Calculated properties

Si₂₅C₂₃ [No. 156]; DFT-r2SCAN; enthalpy of formation -0.20 eV atom⁻¹
Sc₃ZrC₃ [No. 214]; DFT-PBEsol; shear modulus G 91 GPa; E 220 GPa
Tb₃Cu₃AlSi₂ [No. 36]; DFT-r2SCAN (remark: 4f moments left out); magnetic moment 0.00 μB per atom
LiMnPd₁₄S₁₆ [No. 8]; DFT-r2SCAN; calculated bandgap 0.00 eV